First-principles data

compound & case & method & remark & ΔBE(O 1s) relative to the O mean in the defect-free film [eV] \\
\hline
underdense amorphous InGaZnO$_{4}$ of density 5.53 g/cm³ & O atom (neighbours Ga at 1.86 Å (which has 4 O), Ga at 1.94 Å (4 O), In at 2.06 Å (5 O); 2.79 Å from the defect) at interstitial H (charge -1; as H on metal; nearest metals Ga at 1.6 Å, Zn at 1.7 Å, Ga at 3.1 Å, Ga at 3.1 Å and Ga at 3.1 Å) & r2SCAN ΔSCF & not checked against measurements; a learned potential made the glass; usually not the lowest form at this charge; without the cell's charged background, about 0.2 eV higher per unit of positive charge & -0.19 \\